| formula | symmetry | system | functional | remark | result |
|---|---|---|---|---|---|
| α-quartz SiO2 | P3221 | C on O's site next to Mg on Si's site, charge -1, spin 1/2, about C1 symmetry, nucleus: O with 2 Si at 1.60 to 1.65 Å, 2.83 Å from the atom with the most spin | HSE06 | - | Fermi contact hyperfine coupling a$_{iso}$ of ¹⁷O -6.13 MHz; ¹⁷O anisotropic hfi parameter (A∥ − a)/2 -1.36 MHz; ¹⁷O nuclear quadrupole coupling e²Qq/h -5.96 MHz; asymmetry of the EFG tensor 0.12; atomic spin population (Voronoi partitioning) 0.009 electrons; s-orbital spin population in the atom's PAW sphere 0.001 electrons |
| baddeleyite-type HfO$_2$ | - | arsenic incorporated on the hafnium sublattice, charge 0, spin 1/2, about C1 symmetry, nucleus: O with 3 Hf at 2.09 to 2.20 Å and 1 As at 2.40 Å, 2.4 Å from the atom with the most spin | r2SCAN on HSE06 geometries | this charge is never the stable one; in a test radical the isotropic part was over 25% off the all-electron value | Fermi contact hyperfine coupling a$_{iso}$ of ¹⁷O -29.3 MHz; ¹⁷O anisotropic hfi parameter (A∥ − a)/2 -9.79 MHz |
| α-Al$_2$O$_3$ | R-3c, rhombohedral | iron interstitial, charge +3, spin 1/2, about Ci symmetry, nucleus: O with 1 Fe at 1.88 Å and 4 Al at 1.91 to 2.15 Å, 1.88 Å from the atom with the most spin, mean of 2 alike | DD-PBE0 on HSE06 geometries | - | Fermi contact hyperfine coupling a$_{iso}$ of ¹⁷O 1.03 MHz; ¹⁷O anisotropic hfi parameter (A∥ − a)/2 -3.49 MHz; ¹⁷O nuclear quadrupole coupling e²Qq/h -3.00 MHz; atomic spin population (Voronoi partitioning) 0.000 electrons |